With ωB97M-V/SMD//B3LYP-D4, we obtain for the third intermediate in the aqueous cleavage of the Si-O bond of Si-OH at a corner of the cage Si4O6, whose other corners bear H (a cluster model of SiO2) by acid hydrolysis with H3O⁺ (3 further explicit waters, etchant at 1 mol/L, associative path; at this point: adduct) a Wiberg bond index (WBI) for the Si-O bond to the departing group of 0.37, an intrinsic atomic orbital partial charge on the central silicon atom of 1.88 e and an IAO partial charge of the leaving oxygen atom of -0.68 e.
With HISS, we obtain for vanadium substituting for Al in alpha-Al2O3 (R-3c) (total spin moment of 2 μB in the 0 charge state and 3 μB in the -1 charge state) (remark: such values missed their lab check) a Franck–Condon energy EFC in final charge state 0, from the ground-state geometry of initial charge state -1 of 1.23 eV, a SHR in charge state 0, from the geometry of charge state -1 of 13, a ħΩ (charge 0, 0/-1 configuration coordinate) of 85 meV, a Franck–Condon energy EFC in final charge state -1, from the ground-state geometry of initial charge state 0 of 1.23 eV, a SHR in charge state -1, from the geometry of charge state 0 of 14 and a ħΩ (charge -1, 0/-1 configuration coordinate) of 83 meV.